Computed values

Cd4Zn2S3Se3 (space group P3m1), +1.5% biaxial strain in the (0001) plane, other dimensions held by PBE → E_strain 3.396 meV per atom, mean biaxial stress (tension positive) 1.618 GPa
KTiPCl (space group R3m, No. 160), -4.5% uniaxial strain parallel to [0001] by PET-OMat-S (machine-learned potential) → E_strain 8.673 meV per atom, tension-positive uniaxial stress -2.659 GPa
Ti2Pt2SiGe (space group P-4m2, No. 115), -1.2% uniaxial strain parallel to [100] by PBE → E_strain 1.474 meV per atom, tension-positive uniaxial stress -2.180 GPa
Cs2InSbBr6 (space group Fm-3m), -3% biaxial strain in the (111) plane, other dimensions held by PBEsol → E_strain 9.930 meV per atom, mean biaxial stress (tension positive) -1.470 GPa
CdZn3S2Se2 (space group Cmm2), +2.4% biaxial strain in the (100) plane, other dimensions held by SevenNet-0+D3(BJ) (machine-learned potential) → E_strain 11.53 meV per atom, mean biaxial stress (tension positive) 3.235 GPa
KSrZrNbO6 (space group P4/nmm, No. 129), +1.5% isotropic strain within the (001) plane by r²SCAN → E_strain 7.348 meV per atom, mean biaxial stress (tension positive) 5.767 GPa
PbZrO3 (space group P4mm), +3.6% biaxial strain in the (100) plane by PBEsol → E_strain 23.04 meV per atom, mean biaxial stress (tension positive) 6.503 GPa
TiCrN2 (space group P3m1, No. 156), -0.75% uniaxial strain parallel to [0001] by PET-OMat-S (machine-learned potential) → E_strain 0.097 meV per atom, tension-positive uniaxial stress 0.059 GPa